Calculated properties

1. Li<sub>2</sub>Zr(CN<sub>2</sub>)<sub>3</sub> [No. 167], window: 80 800: r2SCAN+D4 strongest infrared line between 80 and 800 cm⁻¹ 353 cm⁻¹, strength of the strongest infrared line between 80 and 800 cm⁻¹ 2885 km/mol per formula unit, strength per volume of all the infrared lines between 80 and 800 cm⁻¹ 54.16 km/mol per Å³, share of the strongest infrared line between 80 and 800 cm⁻¹ in the strength of all 12 %, highest vibration at Γ, without the longitudinal shift 2283 cm⁻¹